tetragonal NiFeTeO6 (P4_2nm); HSE06 hybrid DFT; sizes of the largest moments within atomic spheres (Fe) 4.00 μB; sizes of the largest moments within atomic spheres (Ni) 1.10 μB
monoclinic Mn3OF5 (C2/m); r2SCAN+U; elastic constant (C46) 11.6 GPa
monoclinic ScInBr4 (C2/m); r2SCAN+rVV10; mean Bader charge (Sc) 1.91 e; mean Bader charge (In) 0.75 e; mean Bader charge (Br) -0.67 e
monoclinic La3Ni2Ga4 (C2/m); r2SCAN meta-GGA; electrons per atom (filled shells, Ga 4s) 1.1; band centre from the Fermi level (filled shells, Ga 4s) -6.15 eV; electrons per atom (filled shells, Ga 4p) 2.2; band centre from the Fermi level (filled shells, Ga 4p) -2.05 eV
SrCaPd5Ge2 (P4/mmm); r2SCAN meta-GGA; electrons per atom (filled shells, Pd 4d) 9.5; band centre from the Fermi level (filled shells, Pd 4d) -3.00 eV; electrons per atom (filled shells, Ge 4s) 1.4; band centre from the Fermi level (filled shells, Ge 4s) -9.29 eV; electrons per atom (filled shells, Ge 4p) 3.1; band centre from the Fermi level (filled shells, Ge 4p) -3.49 eV
rhombohedral CsTlO2 (R-3m); r2SCAN meta-GGA; hole mass (in the ab plane) 2.2 m_e; hole mass (along c) 2.0 m_e
orthorhombic NdNiGa (Pnma); r2SCAN meta-GGA; wavelength (dip in reflectance) 420 nm; reflectance (dip in reflectance) 47 %
BiNiTe (P213); r2SCAN meta-GGA; nearest neighbours (Ni–Te) 2.62 Å; nearest neighbours (Bi–Ni) 2.71 Å
orthorhombic CsSm2Ag3Te5 (Cmcm); r2SCAN+rVV10 shifted to the HSE06 gap (remark: 4f levels left out); calculated onset above band gap 0.48 eV; onset of direct absorption at 10 per μm 2.45 eV; direct absorption at 589 nm 2.7 per μm; efficiency of an ideal solar cell 0.5 μm thick by direct absorption 16.6 %
orthorhombic BiGa2OF7 (Imm2); r2SCAN meta-GGA; field gradient Vzz (Bi) -44.2 ×10²¹ V/m²; field gradient's asymmetry (Bi) 0.73; quadrupole coupling size (Bi) 451 MHz; highest NQR line (Bi) 71.8 MHz; field gradient Vzz (Ga) 6.11 ×10²¹ V/m²; field gradient's asymmetry (Ga) 0.58
Sr2Cu4GaGe3 (P-4m2); r2SCAN meta-GGA; nearest neighbours (Cu–Ge) 2.47 Å; nearest neighbours (Cu–Ga) 2.50 Å; nearest neighbours (Sr–Ge) 3.24 Å
monoclinic Na2Th(PO4)2 (C2/c); r2SCAN meta-GGA; distance to the next valence band 0.00 eV
orthorhombic Rh7Ir5 (Cmmm); r2SCAN meta-GGA; reflectance (450 nm) 78 %; reflectance (550 nm) 80 %; reflectance (633 nm) 80 %; reflectance (650 nm) 80 %
monoclinic Pd7Cu3 (C2/m); r2SCAN meta-GGA; elastic constant (C44) 80.5 GPa; elastic constant (C55) 37.3 GPa; elastic constant (C66) 78.3 GPa; elastic constant (C15) 16.9 GPa; elastic constant (C25) 0.7 GPa; elastic constant (C35) -21.5 GPa
hexagonal ErMn6Ge6 (P6/mmm); r2SCAN meta-GGA; electrons per atom (filled shells, Ge 4p) 2.9; band centre from the Fermi level (filled shells, Ge 4p) -3.55 eV
rhombohedral AgPd3Te6 (R3); r2SCAN+rVV10; unscreened plasma energy of free electrons 3.07 eV; least unscreened plasma energy over polarisations 2.90 eV; lowest plasmon 16.64 eV; plasmonic quality −ε1/ε2 at 633 nm 0.40; sunlight absorbed by an opaque piece 34 %; daylight through a 10 nm film 23 %
monoclinic Cs2NaInBr4 (P2/m); r2SCAN+rVV10; band centre from the valence band top (filled shells, Br 4p) -2.18 eV
Ba2Ca3Al5Sn (P-6m2); r2SCAN meta-GGA; colour CIELAB (L*) 78; colour CIELAB (a*) -3; colour CIELAB (b*) 3; colour CIELAB (C*) 4
rhombohedral Sb4As3 (R-3m); r2SCAN+rVV10; states at the Fermi level 0.11 per eV per atom
orthorhombic SmYbS3 (Cmcm); r2SCAN meta-GGA; nearest neighbours (Yb–S) 2.62 Å; nearest neighbours (Sm–S) 2.76 Å
triclinic TlMnSn2Cl8 (P-1); r2SCAN+U+rVV10; other spins edge below the valence band top 0.00 eV; other spins edge above the conduction band bottom 2.33 eV
hexagonal ZrMn6Ga2Sn4 (P6/mmm), 119Sn Mössbauer spectrum; r2SCAN meta-GGA; mean isomer shift against CaSnO3 or SnO2 1.73 mm/s
monoclinic In5AtBr4 (C2/m); r2SCAN + SOC; valence spin splitting 0.00 meV; valence spin splitting coefficient α 0.00 eV Å; conduction spin splitting 0.00 meV; conduction spin splitting coefficient α 0.00 eV Å
tetragonal Ga2Al (P4/mmm); r2SCAN meta-GGA; shear modulus 7.9 GPa; Young's modulus 22.7 GPa; Poisson ratio 0.44; density 5.18 g/cm³; hydrostatic bulk modulus 54.1 GPa; universal anisotropy index 1.2